Simulation summary

defect chalcopyrite ZnGa2Te4 in I-4, at 300 K
functional: r2SCAN+rVV10
upper cut-off frequency enclosing 50% of the integrated spectral thermal conductivity κ(ω): 33 1/cm
upper cut-off frequency enclosing 90% of the integrated spectral thermal conductivity κ(ω): 68 1/cm